DFT results

At the HSE06 level, tetragonal ordered Ta0.5Nb0.5O2 [I41/a] shows a theoretical E_g^dir of 1.63 eV, a density ρ of 8.03 g/cm^3 and a formation energy with respect to competing phases of 55 meV atom⁻¹. According to r2SCAN+rVV10, a (011)-oriented monoclinic MnGa15Bi8P8 surface [C2] has an E_surf of 0.70 J/m2. At the RPA, on RPBE's structures level, a (001)-oriented tetragonal Ta2Mo3 surface [I4/mmm] (sites: 1) shows a H adsorption energy (RPA) of -0.78 eV. At the r²SCAN level, the (11-20) surface of hcp Mg [P63/mmc] shows an E_surf of 0.80 J/m2. When Mg (P63/mmc) is measured, the mean surface energy is 0.79 J/m². At the HSE06 level, orthorhombic Sr2CdO3 [Immm] shows a theoretical E_g^dir of 3.54 eV and a theoretical band gap including spin-orbit coupling of 3.23 eV. At the HSE06 level, half-Heusler NbCoSb shows a theoretical VBM–CBM gap of 0.00 eV. According to PET-MAD, on structures that it relaxed and DFT didn't, a (111)-oriented L12 MnPt3 surface (remark: on (111), C next to Mn, H to Mn and Pt) has a dissociative adsorption barrier of gas-phase CH4 (MLIP, on MLIP-relaxed structures) of 0.256 eV, a MLIP activation barrier E_a for dissociation of adsorbed CH4 at MLIP-optimized geometries of 0.50 eV and a transition-state energy for CH4 dissociation (MLIP energies and geometries) of 0.26 eV. At the r²SCAN level, L10 VPt shows a theoretical VBM–CBM gap of 0.00 eV.